A surface Ti atom (bonded to 3 N, and to 2 F of the adsorbate; 1.0 Å above the adsorbate-free surface's top heavy atom) beside reacted F2 (split into 2 × F (on Ti)) on NH/TiN(111) (1 ML, bulk-continuation N sites) (coverage = 1.08/nm2) was studied in RPBE ΔSCF on r²SCAN+rVV10 geometries (remark: its lab check passed, but had no case like this; an idealized termination; its calibration, in a metal, may not carry over; other products may be lower), where its Ti 2p3/2 core-level binding energy relative to E<sub>F</sub> (calibrated against one experimental peak) equals 456.12 eV. Within r²SCAN ΔSCF on r²SCAN+rVV10 geometries, a surface Ti atom (bonded to 6 O; 1.4 Å below the adsorbate-free surface's top heavy atom) beside the adsorbed product of the step O-Ti(OEt)3* + H2O → O-Ti(OH)(OEt)2* + EtOH (earlier: Ti(OEt)4 monomer binds at O-H and loses OEt as EtOH) on hydroxylated anatase TiO2(001), with 4.7 terminal OH per nm² (coverage 0.78 per nm²) (remark: its lab check passed, but had no case like this; the real surface's full reconstruction is left out; its calibration, in a metal, may not carry over; the product may have lower forms; less sure for a transition metal in a compound) is found to have a binding energy E<sub>b</sub> of the titanium 2p3/2 level with respect to the vacuum level of the surface without adsorbates (calibrated to one measured line) of 463.10 eV.